Computed values

* diamond-cubic Ge in Fd-3m, P on Ge's site next to a vacancy of Ge, at the measured lattice, charge -2, spin 1/2, about Cs symmetry, nucleus: Ge with 4 Ge at 2.45 to 2.49 Å, 4.33 Å from the atom with the most spin, mean of 2 alike: HSE06 (remark: probably depends on the cell's size; sensitive to the k-mesh; the isotropic part lacks core polarization) ⁷³Ge A-tensor principal component with the smallest absolute value -7.55 MHz, ⁷³Ge A-tensor principal component (second largest in magnitude) -7.87 MHz, largest-magnitude principal value of the ⁷³Ge hyperfine tensor -14.3 MHz
* interstitial F in the Mo(111) subsurface, energetically most favourable site 2.15–4.3 Å into the slab, at 1.9 F atoms per square nanometre: BEEF-vdW on rescaled rev-vdW-DF2 geometries (remark: the same calculation in rev-vdW-DF2 missed its lab check on pure metals) reaction energy for HF(g) → F(absorbed) + ½ H2(g) (negative if exothermic) 3.94 eV, ΔE vs. F(ads) 5.47 eV
* TiSi (titanium monosilicide) in Pnma, No. 62, titanium-site cadmium: r²SCAN QTAIM atomic charge q(Cd) 0.28 e, local magnetic moment on Cd 0 μB, trace of the relaxation volume tensor 7.5 Å^3, shortest Cd-Si interatomic distance 2.57 Å, shortest Cd-Ti interatomic distance 3.10 Å
* AlN (aluminum nitride), aluminum-site gallium neighboring a vacancy on the aluminum sublattice, charge -2, spin 1/2, about Cs symmetry, nucleus: Al with 4 N at 1.88 to 1.90 Å, 4.6 Å from the atom with the most spin, mean of 2 alike: r2SCAN on HSE06 geometries quadrupole coupling constant C_Q(²⁷Al) 2.11 MHz, net spin within the atom's Voronoi cell 0.003 electrons
* MgF2 bulk phase in P42/mnm, etch reaction MgF2(s) + 2 Htfac(g) → Mg(tfac)2(g) + 2 HF(g) (tfac = trifluoroacetylacetonate): HSE06-D3(BJ)//r2SCAN+rVV10 (remark: only r2SCAN+rVV10 has a lab check's verdict) overall reaction energy, normalized per atom removed 2.50 eV
* dissociation of adsorbed Ni(CH2CHCH2) into adsorbed Ni(CH2CHCH) and H on Al(CH3)-precovered Al/Ni-terminated NiAl(110) (6.4 Al(CH3)/nm²), surface cell area 0.94 nm²: optB88-vdW//rev-vdW-DF2 (remark: the same calculation in rev-vdW-DF2 missed its lab check on clean surfaces' barriers; the layer rearranges into a higher form than its reference, and a lower one may exist; an adsorbed state may be short-lived) E_TS − E(separately adsorbed products) 0.37 eV
* SiO2 on Si(001) (model 2), Si dangling bond (backed by three Si, a model of the Pb1 centre) with added F near the interface, 1.1 Å into the Si from interface 2: r²SCAN (remark: one site in one model; the site was built around H, so may be tight; a lower structure may be missing; not checked against measurements) ΔE_rxn for passivation (ref. molecular F2, E_F at Si midgap, neg. = exothermic) -4.71 eV, HF passivation energy E_pass with 1/2 H2 evolved (E_F = E_v + E_g/2 of Si, exothermic if negative) -1.90 eV
* reaction Al(CH3)2Cl* → Al(CH3)Cl* + CH3* on Al-terminated θ-CuAl2(001) precovered with 3.8 (Cp) per nm², surface cell area 1.83 nm²: optB88-vdW//rev-vdW-DF2 (remark: the same calculation in rev-vdW-DF2 missed its lab check on clean surfaces' barriers; the surface itself rearranges; an adsorbed state may be short-lived; the barrier may be far too high, as the path may not begin at the reactant's lowest pose; the layer rearranges into a higher form than its reference, and a lower one may exist; the search may have missed a lower arrangement of the layer) activation barrier relative to the adsorbed reactant 1.59 eV